## Co2FeAl (Fm-3m), Cu substituting for Co, 1 in 16
DFT-r2SCAN results
density of states within about 0.4 eV of the Fermi level: 0.276 states/eV per atom
spin polarisation near the Fermi level: 23.72 %
net spin moment of the cell: 42 μB
largest spin moment on one atom: 3.008 μB

## triclinic Sc₅TeSe₅ (P1̄, No. 2), Br_{Se} (site 3 of 3), 1 in 15
HSE12s results
density of states within about 0.4 eV of the Fermi level: 0.380 states/eV per atom

## tetragonal YPt₂Pd (P4/mmm, No. 123), neutral Pdᵢ, 32-atom cell
DFT-HSE06 results
density of states within about 0.4 eV of the Fermi level: 0.358 states/eV per atom

## triclinic LaRhAl₁₁ (P1̄, No. 2), neutral V_{Al} (next to 9 Al, 2 La and 1 Rh), 26-atom cell
LAK results
density of states within about 0.4 eV of the Fermi level: 0.375 states/eV per atom

## tetragonal Ag₆SnSb (P4/mmm, No. 123)
rMS-RPBEl results
density of states within about 0.4 eV of the Fermi level: 0.278 states/eV per atom

## rhombohedral Hf₂TaAlC₃ (R3m, No. 160), neutral V_{Al}, 28-atom cell
DFT-HSE06 results
density of states within about 0.4 eV of the Fermi level: 0.252 states/eV per atom

## trigonal Hf₃Pt₂NiAl₃ (P31m, No. 157), neutral Ni_{Pt}, 27-atom cell
DFT-HSE06 results
density of states within about 0.4 eV of the Fermi level: 0.239 states/eV per atom

## tetragonal triiron aluminide (P4/mmm, No. 123), Mo_{Fe} (next to 4 Al and 10 Fe), 1 in 24
optB88-vdW results
density of states within about 0.4 eV of the Fermi level: 1.106 states/eV per atom
spin polarisation near the Fermi level: 10.76 %
net spin moment of the cell: 30.15 μB
largest spin moment on one atom: 2.082 μB